We ran revPBE on the (101) surface of L10 NiFe in P4/mmm, tetragonal (8.2-Å-thick slab) and found that its workfunction is 4.75 eV.
We ran DFT-PBE on the (100) surface of LiYAlSi2 in Imm2, orthorhombic (4.0-Å-thick slab) and found that its mean nearest-neighbour (NN) spacing is 2.568 Å, its extent of the slab's atomic coordinates along the surface normal is 3.016 Å and its minimum interatomic distance is 2.363 Å.
When ordered CdTe0.25Se0.75 in P-43m, cubic is calculated with PBE+D3(BJ), the largest normal-mode wavenumber at the simulation cell's Brillouin-zone center is 178.4 cm-1 and the E_mix (ref. CdTe and CdSe, both F-43m) is 10.06 meV atom⁻¹.
We ran DFT (LDA) on a neutral Cu-on-Al antisite in CuCoAl2 in P4/mmm (32-atom cell) and found that its DOS near EF (about ±0.4 eV) is 0.446 states/eV per atom.
We ran r²SCAN+D3(BJ) on Sc2VN3 in P-3m1, trigonal and found that its DOS near EF (about ±0.2 eV) is 0.273 states/eV per atom.
We ran DFT-PBE on Pb3HfZrTiO9 in Cm, monoclinic and found that its mean nearest-neighbour (NN) distance of zirconium for a coordination number of 6 is 2.121 Å and its mean nearest-neighbour (NN) distance of hafnium for a coordination number of 6 is 2.101 Å.
When a Rh-on-Cu substitution in TiCuAl3 in P3m1, trigonal (1/6 substitution) is calculated with DFT-PBEsol, the a-axis lattice constant is 4.177 Å, the c-axis lattice parameter is 5.403 Å, the doped-site bond distance d_avg, averaged over the 11 nearest neighbours is 2.668 Å and the ΔV_atom/V_atom is 0.480 %.
We ran DFT (r2SCAN) on a (111) film of GdPt3 (about 9 Å thick, with La for the outermost Gd) and found that its DOS near EF (about ±0.2 eV) is 0.828 states/eV per atom, its spin polarisation near the Fermi level is 3.21 % and its maximum atom-resolved spin moment is 6.992 μB.
When the (001) surface of monoclinic Cr3S4 (16.2-Å-thick slab) is calculated with PW91, the surface energy is 1.41 J m⁻².
When Ag substituting for Ge in α-PbO2-type GeO2 in Pbcn (12.5% Ag) is calculated with rVV10, the total magnetic moment per cell is 0.999 μB and the maximum atom-resolved spin moment is 0.346 μB.
We ran r²SCAN+D3(BJ) on a Sb-on-Mo substitution in NbMoS2Se2 in P3m1, trigonal (1/4 substitution) and found that its ΔE_sub is 4.27 eV.
We ran PBE+D3(BJ) on CdZnGeO4 in Pmma, orthorhombic and found that its conduction-band effective mass is 0.16 m₀.
We ran PET-OMat-S (machine-learned potential) on CoNiAs2 in P-3m1, trigonal and found that its mean atomic volume is 14.0 Å³/atom.
When the (110) surface of SiSn in F-43m (8.5 Å film, hydrogen-capped) is calculated with DFT-PBEsol, the film thickness t between the outermost non-hydrogen atom centers is 6.303 Å and the minimum interatomic distance excluding H atoms is 2.577 Å.
We ran r²SCAN+rVV10 on a Fe-on-Mo substitution (next to 6 Te) in Mo2SSeTe2 in P3m1, trigonal (1/8 substitution) and found that its ΔE_sub is 1.78 eV.
When TaNb in P4/nmm is calculated with LDA+SOC, the DOS near EF (about ±0.4 eV) is 1.386 states/eV per atom.